Simulation summary

Crystal  Case  Functional  Nearest-neighbor B-Ir distance (shortest) [angstrom]  Bader charge of the B solute [e]  Extra boundary-normal displacement of the grains compared with the clean boundary (positive = expansion) [angstrom]
B-decorated Σ5(001) twist GB in fcc-Ir  interstitial site, solute coverage 2.71 atoms/nm²  r2SCAN meta-GGA  2.10  0.35  0.12